{"compound": "TiF4 adsorbate on the aluminum-terminated (110) face of Al3Ti already covered by 17.1 additional aluminum atoms per square nanometer", "system": "1.4 nm² cell", "method": "rev-vdW-DF2", "shortest F–Al bond length between adsorbate and surface [Å]": 1.87, "largest Ti-F bond length inside the adsorbate [Å]": 1.97}